compound, case, method, remark, binding energy (positive if bound) relative to 2 separate atoms of interstitial H 4.9 Å into the amorphous InGa3Zn2O8 (Fermi level at the VBM of amorphous InGa3Zn2O8) [eV], binding energy (positive if bound) relative to 2 separate atoms of interstitial H 4.9 Å into the amorphous InGa3Zn2O8 (Fermi level at mid-gap of amorphous InGa3Zn2O8) [eV]
V_O–2H complex near the interface of a-HfO₂ on a-InGa₃Zn₂O₈, "z = 2.5 Å into amorphous InGa₃Zn₂O₈, with z = 0 at interface 1", HSE06, one site in one model; includes a wider rearrangement of the stack; a lower structure may be missing; the passivant doesn't stay bonded at the defect; not checked against measurements, -0.17, -0.17